First-principles data

Task: estimate the r²SCAN result for a Ga atom (bonded to 4 O; 3.49 Å from the defect) at an O vacancy (charge +2; the missing O was bonded to 2 Ga and 1 Zn; nearest metals Ga at 1.9 Å, Ga at 2.2 Å, Zn at 2.5 Å, Ga at 3.4 Å and Ga at 3.5 Å) in amorphous gallium zinc oxide with an atomic Ga:Zn ratio of 2:1 (remark: such values missed their lab check; a learned potential made the glass).
Answer: ⁷¹Ga QCC (C_Q) -11.7 MHz and electric-field-gradient (EFG) asymmetry η 0.22

Task: estimate the HSE06 on r2SCAN geometries result for a Ga atom (bonded to 5 O at 1.86 to 2.05 Å) in amorphous indium gallium oxide with an atomic In:Ga ratio of 1:5 (quenched structure 3, no defects) (remark: such values missed their lab check; a learned potential made the glass).
Answer: ⁷¹Ga QCC (C_Q) -15.7 MHz

Task: estimate the r²SCAN result for a Ga atom (bonded to 5 O and 1 H; to 5 O without the defect; 1.90 Å from the defect) at interstitial H (charge -1; as H on metal; nearest metals Ga at 1.6 Å, Ga at 1.9 Å, Ga at 2.9 Å, Ga at 3.0 Å and Ga at 3.4 Å) in amorphous Ga2O3 (remark: such values missed their lab check; a learned potential made the glass; usually not the lowest form at this charge; includes a lasting rearrangement of the glass).
Answer: ⁷¹Ga QCC (C_Q) -20.1 MHz and electric-field-gradient (EFG) asymmetry η 0.72

Task: estimate the LAK on r2SCAN geometries result for a Ga atom (with a share of the trapped electrons; neighbours O at 1.89, 1.95 and 2.01 Å; nearest metal In at 2.78 Å; 1.53 Å from the defect) at an O vacancy (charge 0; the missing O was bonded to 3 Ga; nearest metals Ga at 1.5 Å, In at 2.2 Å, Ga at 2.8 Å, Ga at 2.9 Å and Ga at 3.4 Å) in amorphous indium gallium oxide with an atomic In:Ga ratio of 1:2 (remark: such values missed their lab check; a learned potential made the glass).
Answer: ⁷¹Ga QCC (C_Q) 24.7 MHz and electric-field-gradient (EFG) asymmetry η 0.66

Task: estimate the HSE06 on r2SCAN geometries result for a Ga atom (bonded to 5 O at 1.89 to 2.08 Å) in amorphous gallium zinc oxide with an atomic Ga:Zn ratio of 5:1 (quenched structure 8, no defects) (remark: such values missed their lab check; a learned potential made the glass).
Answer: ⁷¹Ga QCC (C_Q) 19.3 MHz

Task: estimate the r²SCAN result for a Ga atom (bonded to 4 O at 1.85 to 1.87 Å) in amorphous gallium zinc oxide with an atomic Ga:Zn ratio of 1:1 (quenched structure 5, no defects) (remark: such values missed their lab check; a learned potential made the glass).
Answer: ⁷¹Ga QCC (C_Q) 7.1 MHz and electric-field-gradient (EFG) asymmetry η 0.70

Task: estimate the LAK on r2SCAN geometries result for a Ga atom (bonded to 4 O; 2.35 Å from the defect) at two interstitial H from a split H2 (charge 0; as one H on metal and a hydroxyl; the metals nearest to either H are Zn at 1.9 Å, In at 1.9 Å, Ga at 2.4 Å, In at 2.5 Å and Zn at 3.2 Å) in low-density amorphous InGaZnO4 (4.75 g/cm³) (remark: such values missed their lab check; a learned potential made the glass).
Answer: ⁷¹Ga QCC (C_Q) -18.5 MHz

Q: What does HSE06 on r2SCAN geometries give for a Ga atom (bonded to 5 O; to 4 O without the defect; 2.92 Å from the defect) at an O vacancy (charge +2; the missing O was bonded to 2 Ga and 1 Zn; nearest metals Ga at 2.0 Å, Zn at 2.2 Å, Ga at 2.2 Å, Ga at 2.9 Å and Ga at 2.9 Å) in amorphous phase of In-Ga-Zn-O with 1:3:2 cation stoichiometry (remark: such values missed their lab check; a learned potential made the glass)?
A: The ⁷¹Ga QCC (C_Q) is -21.8 MHz.

Q: What does r²SCAN give for a Ga atom (bonded to 4 O; 3.56 Å from the defect) at interstitial H (charge -1; as H on metal; nearest metals Ga at 1.7 Å, In at 2.1 Å, Zn at 3.5 Å, Ga at 3.6 Å and Ga at 3.8 Å) in amorphous phase of In-Ga-Zn-O with 1:2:1 cation stoichiometry (remark: such values missed their lab check; a learned potential made the glass; usually not the lowest form at this charge; includes a lasting rearrangement of the glass)?
A: The ⁷¹Ga QCC (C_Q) is 27.3 MHz and the electric-field-gradient (EFG) asymmetry η is 0.52.

Task: estimate the HSE06 on r2SCAN geometries result for a Ga atom (bonded to 5 O; 3.85 Å from the defect) at an O vacancy holding one H (charge +1; as H on metal; the missing O was bonded to 1 In, 1 Ga and 2 Zn; nearest metals Zn at 1.9 Å, Zn at 1.9 Å, In at 2.2 Å, Ga at 2.5 Å and Ga at 3.6 Å) in amorphous phase of In-Ga-Zn-O with 1:4:1 cation stoichiometry (remark: such values missed their lab check; a learned potential made the glass; the sign means little, as η is near 1).
Answer: ⁷¹Ga QCC (C_Q) -8.8 MHz